Calculated properties

corundum (Al2O3), complex of aluminum-site carbon and aluminum-site zirconium (CAl–ZrAl), charge -1, spin 1/2, about C1 symmetry, nucleus: O with 1 C at 1.28 Å and 3 Al at 1.90 to 2.23 Å, 1.28 Å from the atom with the most spin / DD-PBE0 on HSE06 geometries (remark: this charge is never the stable one; the sign means little, as η is near 1) / electric quadrupole interaction constant eQV_zz/h of O-17 -4.25 MHz